Computed values

When Pd on Ti's site in tetragonal SrTiO3 (space group I4/mcm) (charge -1, spin 1/2, about C1 symmetry, nucleus: Sr with 12 O at 2.56 to 2.90 Å, 3.39 Å from the atom with the most spin) is calculated with PBEsol on HSE06 geometries (remark: some of the distortion may be the host's own; the isotropic part lacks core polarization), the isotropic ⁸⁷Sr hyperfine coupling a is 0.56 MHz and the axial ⁸⁷Sr hyperfine coupling b (A∥ = a + 2b) is -0.04 MHz.